DD-PBE0 on HSE06 geometries predicts that Sc on Si's site next to interstitial F in 4H-SiC (P63mc) (4H polytype, charge +1, spin 1/2, on the quasi-cubic site of Si, about Cs symmetry, nucleus: Si with 4 C at 1.84 to 1.97 Å and 1 Sc at 2.60 Å, 1.88 Å from the atom with the most spin) (remark: the isotropic part lacks core polarization) has a ²⁹Si isotropic hyperfine coupling constant of 17.9 MHz and a b(²⁹Si) (A∥ = a + 2b) of -1.13 MHz.